Simulation summary

Q: What does DFT (r2SCAN) give for Ni5SnSi4 (space group Cmc2_1)?
A: The net magnetic moment is 0.00 μB per atom.

Task: estimate the r²SCAN+D4 result for SiI3 (space group R-3).
Answer: formation energy -0.41 eV per atom

Q: What does DFT (r2SCAN) give for cubic perovskite KOsO3?
A: The density is 7.81 g/cm³ and the cohesive energy is 4.93 eV/atom.

Q: What does r²SCAN+D4 give for Hg3Te2I2 (space group I2_13)?
A: The formation energy is -0.30 eV per atom.

Q: What does PBEsol+DMFT at 600 K with no U on the anions, paramagnetic give for NiF3 (space group R-3) (double counting: following, kelvin: 600)?
A: The paramagnet's gap by DMFT is 1.2 eV, the paramagnet's largest lasting local moment along one axis by DMFT is 1.8 μB and the largest instantaneous local moment along one axis by DMFT is 1.85 μB.

Task: estimate the DFT (r2SCAN) result for Eu2AlUO6 (space group Fm-3m).
Answer: net magnetic moment 1.50 μB per atom

Q: What does r²SCAN+rVV10 give for Si2N2H3Cl13 (space group P1)?
A: The formation energy is -0.77 eV per atom.

Task: estimate the r²SCAN+U result for Cs2MnO3 (space group C2/c).
Answer: density 5.16 g/cm³

Q: What does DFT (r2SCAN) give for YVB4 (space group Pbam)?
A: The formation energy is -0.77 eV per atom.

Task: estimate the DFT (r2SCAN) result for beta-LiSn (space group I4_1/amd).
Answer: net magnetic moment 0.00 μB per atom

Task: estimate the DFT (r2SCAN) result for NaMn4HO4 (space group I-4).
Answer: net magnetic moment 0.00 μB per atom

Q: What does r²SCAN+rVV10 give for B3O4Cl (space group P21)?
A: The volume is 14.2 Å³ per atom.

Q: What does an optimally tuned hybrid with spin-orbit coupling give for Rb3CuO2 (space group P4_2/mnm)?
A: The theoretical band gap is 3.95 eV.

In experiments on MnPtF6 (LiSbF6 type, R-3), the density is 5.64 g/cm³ (powder).
Q: What does r²SCAN+U give for MnPtF6 (space group Fm-3m)?
A: The density is 4.71 g/cm³ and the energy above competing phases is 33 meV/atom.

Q: What does DFT (r2SCAN) give for Pt6Cu2B (space group Fm-3m)?
A: The volume is 14.1 Å³ per atom.

Task: estimate the DFT (r2SCAN) result for MnCo4Ga2Al (space group I4/mmm).
Answer: formation energy -0.26 eV per atom